Y3MgTl2 in #164 was studied in WC, where its atomic volume equals 26.1 Å3/atom.